Simulation summary

When the (100) surface plane of manganese iron boride (MnFe3B4) (space group Pm, #6) (FeB termination above FeB and MnB and, on the other side, FeB termination above MnB) is calculated with r²SCAN, the γ_avg is 2.67 J/m2 and the average tensile surface stress (τ11 + τ22)/2 is 2.5 N/m.
We ran r2SCAN+rVV10 on gallium aluminum sulfide (GaAlS3) (space group Cmc2_1, #36) and found that its mean atomic volume is 19.6 Å3/atom.